Calculated properties

With r2SCAN+SOC, we obtain for the (100) surface of tetragonal BaZrIr (P4/nmm, #129) (7.0 Å thick) a density of states N(E) averaged over approximately EF ± 0.2 eV of 1.380 states/eV per atom.
Calculations on silver at the tantalum position (3-fold site) in epsilon-TaN (P-62m, #189) (11.1% Ag-doped) with HSE06 yield a density of states N(E) averaged over approximately EF ± 0.4 eV of 0.186 states/eV per atom.
With PBEsol+DMFT, we obtain for yttrium at the zirconium position in cubic Zr2TiAl (Fm-3m, #225) (on 1 of 16 sublattice sites) a largest paramagnetic-state d-shell local moment at long times of 1.333 μ_B and a largest unscreened (instantaneous) d-shell local moment of 1.987 μ_B.
Calculations on the (001) surface of monoclinic Sr2SnS3 (C2/c, #15) (4.0 Å thick) with r2SCAN+rVV10 yield an ionization energy of 3.88 eV.
Calculations on Mg2RhAu (P4/mmm) with r²SCAN yield a density of states N(E) averaged over approximately EF ± 0.2 eV of 0.273 states/eV per atom and a Fermi velocity averaged over the Fermi surface of 6.872 10⁵ m/s.
Calculations on neutral antisite vanadium on the iron sublattice in rhombohedral Ta2VFe3 (R-3m, #166) (24 atoms/cell) with r2SCAN+rVV10 (remark: doubtful) yield a density of states N(E) averaged over approximately EF ± 0.4 eV of 0.805 states/eV per atom, a spin polarisation near the Fermi level of 19.46 %, a M_tot per cell of 19.89 μ_B and a max. atomic spin moment ms of 2.307 μ_B.
Calculations on the (11-20) surface of Ca4N2BrI (R-3m) (3.7 Å film) with PBEsol yield a surface energy per unit area of 0.52 J/m^2.
Calculations on the (010) surface of monoclinic FrSeO2F (P2_1/m, #11) (9.9 Å thick) with BEEF-vdW (remark: doubtful: it includes the strain energy of another functional's geometry) yield a surface energy per unit area of 0.22 J/m^2.
With HSE06, we obtain for C substituting for B in CaB12Sn (Fm-3m) (1 in 48) a calculated largest Eg near the Fermi energy of 0.520 eV and a calculated gap between the highest occupied and lowest unoccupied levels of 0.000 eV.
With LDA, we obtain for tetragonal MnGaGe (P4/nmm, #129) a density of states N(E) averaged over approximately EF ± 0.4 eV of 0.634 states/eV per atom, a spin polarisation near the Fermi level of -45.15 % and a max. atomic spin moment ms of 1.600 μ_B. Experiment gives it an ordered moment of 1.66 μB (Cu2Sb type, for Mn, M(I) site).
With r2SCAN+SOC, we obtain for Ge substituting for Si (next to 3 Ni and 6 Ti) in TiNiSi (P-62m) (1 in 9) a density of states N(E) averaged over approximately EF ± 0.4 eV of 0.601 states/eV per atom.
With mTASK, we obtain for rhombohedral TiTaCN (R3m, #160) a density of states N(E) averaged over approximately EF ± 0.4 eV of 0.290 states/eV per atom.